LaMnZn2 (P4/mmm)
functional: DFT (PBEsol)
density: 7.336 g/cm³
mean distance to the nearest neighbour: 2.765 Å
lattice constant a: 3.205 Å
lattice constant c: 7.153 Å
mean distance from the Zn site to its 13 nearest neighbours: 2.980 Å

Al2PAs (P3m1)
functional: DFT (PBEsol)
density: 3.070 g/cm³
mean distance to the nearest neighbour: 2.395 Å
lattice constant a: 3.940 Å
lattice constant c: 19.30 Å
mean distance from the Al site to its 4 nearest neighbours: 2.413 Å

GaScLa2O6 (P21/c)
functional: DFT (PBEsol)
density: 6.545 g/cm³
mean distance to the nearest neighbour: 2.081 Å
lattice constant a: 5.568 Å
lattice constant b: 5.630 Å
lattice constant c: 9.651 Å
β of the conventional cell: 125.0 °

β-Ti
functional: DFT (PBE)
density: 4.607 g/cm³
mean distance to the nearest neighbour: 2.819 Å
lattice constant a: 3.256 Å
mean distance from the Ti site to its 8 nearest neighbours: 2.819 Å
expt.: density = 4.35 g/cm³ (β, high-temperature phase, first solid formed on freezing), a = 3.3 Å (β (bcc), high-temperature phase)